First-principles data

We ran PET-OMat-S (machine-learned potential) on Ti5HfSb2 (P-4m2, #115) and found that its elastic constant C44 is 12.11 GPa, its ν_H is 0.385, its polycrystalline longitudinal sound velocity is 4.362 km s⁻¹, its polycrystalline transverse sound velocity is 1.888 km s⁻¹ and its Θ_D (elastic) is 240.3 K.